Computed values

At the MS2 level, tetragonal Zn2AuMg (space group P4/mmm) shows a near-Fermi-level density of states (DOS, window half-width ≈ 0.2 eV) of 0.289 states/eV per atom and a mean carrier speed at the Fermi energy of 11.84 10⁵ m/s. At the r2SCAN+SOC level, tetragonal Cu2AgI4 (space group P-42m) ((001) plane strained biaxially by +2.4%, remaining dimensions unchanged) shows a near-Fermi-level density of states (DOS, window half-width ≈ 0.2 eV) of 0.724 states/eV per atom. According to HSE06+D3(BJ), rhombohedral ordered CaGa0.5Al0.5 (space group R3m) has a near-Fermi-level density of states (DOS, window half-width ≈ 0.2 eV) of 0.368 states/eV per atom, a mean carrier speed at the Fermi energy of 4.565 10⁵ m/s, a VRH shear modulus G of 22.05 GPa, a Hill-averaged Young's modulus of 53.39 GPa, an elastic modulus C11 of 100.9 GPa and an elastic modulus C12 of 18.68 GPa. According to LDA, cubic Cu4ZrIn (space group F-43m) has a near-Fermi-level density of states (DOS, window half-width ≈ 0.2 eV) of 0.657 states/eV per atom. According to r2SCAN-L, orthorhombic Pd2Pt (space group Cmcm) (-4.5% strain along [001], no Poisson relaxation) has a near-Fermi-level density of states (DOS, window half-width ≈ 0.2 eV) of 1.842 states/eV per atom, an elastic strain energy of 24.22 meV atom⁻¹ and a uniaxial stress (+ tensile, − compressive) of -11.79 GPa. According to HSEsol, cubic InCuPt2 (space group Fm-3m) has a near-Fermi-level density of states (DOS, window half-width ≈ 0.2 eV) of 0.364 states/eV per atom and a mean carrier speed at the Fermi energy of 8.761 10⁵ m/s. At the vdW-DF3-opt2 level, orthorhombic BiCdP (space group I212121) shows a near-Fermi-level density of states (DOS, window half-width ≈ 0.2 eV) of 0.052 states/eV per atom. At the PBEsol+D3(BJ) level, orthorhombic ordered BaMg0.5Cd1.5Ge2 (space group C222) (remark: doubtful) shows a near-Fermi-level density of states (DOS, window half-width ≈ 0.2 eV) of 0.360 states/eV per atom. At the LDA level, NbIr5 (space group Cmmm) shows a near-Fermi-level density of states (DOS, window half-width ≈ 0.2 eV) of 0.629 states/eV per atom. According to GGA-PBEsol, trigonal In2AuAg (space group P-3m1) has a near-Fermi-level density of states (DOS, window half-width ≈ 0.2 eV) of 0.411 states/eV per atom, a mean carrier speed at the Fermi energy of 10.34 10⁵ m/s, an elastic modulus C11 of 74.91 GPa, an elastic modulus C12 of 80.47 GPa, an elastic modulus C13 of 66.18 GPa and an elastic modulus C33 of 121.0 GPa. At the WC level, trigonal Al2CuPt3 (space group P3m1) ((0001) biaxial strain, ε = +3.6%) shows a near-Fermi-level density of states (DOS, window half-width ≈ 0.2 eV) of 0.518 states/eV per atom, an elastic strain energy of 27.96 meV atom⁻¹ and an average in-plane stress (tensile positive) of 7.713 GPa. According to LDA, rhombohedral AgGeP (space group R3m) has a near-Fermi-level density of states (DOS, window half-width ≈ 0.2 eV) of 0.327 states/eV per atom and a mean carrier speed at the Fermi energy of 7.572 10⁵ m/s.